First-principles data

A neutral W monovacancy (VW) (site 1 of 3) in ordered Ta₀.₅Nb₀.₅W₃ in P4/mmm, no. 123 (32-site supercell) was studied in HSE06, where its density of states within about 0.4 eV of the Fermi energy equals 0.469 states/eV per atom.
A neutral Ni-on-Pd antisite defect (NiPd) (next to 3 Ni and 9 Pd) in NiPd₄ in R-3m, no. 166 (35-site supercell) was studied in r²SCAN+rVV10, where its density of states within about 0.4 eV of the Fermi energy equals 0.991 states/eV per atom, its degree of spin polarisation around E_F equals -37.55 %, its total spin magnetic moment of the cell equals 16.92 μB and its maximum site-projected spin moment equals 1.127 μB.